First-principles data

WTa$_4$Si$_3$ [I4/mcm] was studied in r²SCAN, where its ΔH$_f$ equals -0.6 eV atom⁻¹.
FeNaS$_2$ [I$\bar{4}$2d] was studied in PBE, where its ΔH$_f$ equals -0.7 eV atom⁻¹.
Mg2ZnP2 [P3m1] was studied in LAK, where its ΔH$_f$ equals -0.6 eV atom⁻¹.
Within r2SCAN+D4, Li2Y2HgTeSe4 [R3m] is found to have a ΔH$_f$ of -1.5 eV atom⁻¹.
Within r2SCAN+rVV10, Hg$_3$TlO$_2$F$_3$ [Cm] is found to have a ΔH$_f$ of -1.2 eV atom⁻¹.
Within r2SCAN+U, Ni$_2$CdF$_6$ [P4$_2$/mnm] is found to have a ΔH$_f$ of -2.3 eV atom⁻¹.
Within r2SCAN+rVV10, Bi2Mn2Se5 [P-3m1] is found to have a ΔH$_f$ of -0.6 eV atom⁻¹.
YTlS$_2$ [R$\bar{3}$m] was studied in HSE06, where its ΔH$_f$ equals -1.7 eV atom⁻¹.
Mn$_2$YRaO$_6$ [Pmc2$_1$] was studied in r²SCAN, where its ΔH$_f$ equals -2.7 eV atom⁻¹.
Within r2SCAN+rVV10, CrAgCs$_2$I$_6$ [P$\bar{3}$m1] is found to have a ΔH$_f$ of -1.0 eV atom⁻¹.
Within HSEsol, MgLiKTe$_2$ [I$\bar{4}$m2] is found to have a ΔH$_f$ of -1.2 eV atom⁻¹.
AuAgLa [Pnma] was studied in PBEsol, where its ΔH$_f$ equals -0.6 eV atom⁻¹.